{"compound": "SiO2 on the polar planes of SiC (4H polytype, model 3)", "system": "mean line of the regular Si atoms inside the amorphous SiO2 in a stack", "method": "PBEsol on HSE06 geometries", "remark": "one small model of the interface; the frozen core made Si's shifts 12% too large in test molecules", "1σ site-to-site variation in initial-state ΔBE(Si 2p) [eV]": 0.11}